Computed values

[r2SCAN] TaNb2CrN2 (space group P4/nmm): theoretical bandgap energy = 0.0 eV
[HSE06] PrAlH₆ (space group R-3m), (11-20) face, 12.6 Å thin film: net magnetic moment μ = 0.2 μB per atom
[vdW-DF-C09] ZrCo₂Al (space group Fm-3m), Zr-site Hf (HfZr), 1-in-8 replacement (remark: doubtful: the smearing may have much effect on the result): density of states N(E) averaged over approximately E_F ± 0.4 eV = 0.713 states/eV per atom, spin polarization around the Fermi energy = 14.65 %, net spin magnetic moment per cell = 5.15 μB, maximum atom-resolved spin moment = 0.348 μB
[PBEsol] BaCaCdSb₂ (space group Cmc2₁): volume per atom = 32 Å3/atom
[HSEsol] BaCa3Pd8 (space group P3m1): density of states N(E) averaged over approximately E_F ± 0.4 eV = 0.231 states/eV per atom
[r2SCAN] Sr₄Mg₃Zn₂ (space group C2/m), (110) face, 17.0 Å thin film: avg. NN distance r_NN = 3.062 Å, geometric slab thickness excluding atomic radii = 16.73 Å, shortest interatomic contact = 2.744 Å
[HSE06] HfMn4Ga (space group F-43m), neutral Ga-on-Hf antisite, 24-atom cell, from the pure elements (remark: doubtful: it includes the strain energy of another functional's geometry): energy of formation = 0.6 eV
[HSE06] Au3Cu, (0001) film, about 12 Å thick ({0001} on the underlying hexagonal axes), with Ag for the outermost Au: vacuum work function = 4.7 eV
[HSE06] Fe₃Pt₂Ni₅ (space group P4/mmm), (110) face, 7.3 Å thin film: theoretical bandgap energy = 0.0 eV
[HSE06] ordered GaP₀.₇₅As₀.₂₅ (space group R3m): theoretical max. energy gap near E_F = 2.025 eV, theoretical ε(lowest unoccupied) − ε(highest occupied) = 2.025 eV; vs experiment: GaP0.75As0.25 (alloy, F-43m): band gap 2.12 eV (300 K, indirect, single-crystal epitaxial film, optical measurement)
[BEEF-vdW] Ti2WCr3 (space group P4/mmm): net magnetic moment μ = 0.2 μB per atom
[PBEsol] MgLa₂P₂ (space group P4/mbm) (remark: without LO-TO splitting): ω_max(Γ) = 305 cm^-1